Computed values

| crystal | theory | remark | Hirshfeld charge on Ru in the product [e] |
|---|---|---|---|
| the gas-phase addition RuOF4 + N2H4 → Ru(NH2NH)(OH)F4 | ωB97X-D3(BJ) | spin-contaminated | 0.85 |